DFT results

Calculations on EuCrO4 (I41/amd) with DFT (r2SCAN) yield a site moments (Eu) of 6.34 μB, a site moments (Cr) of 0.44 μB and a site moments (O) of -0.03 μB.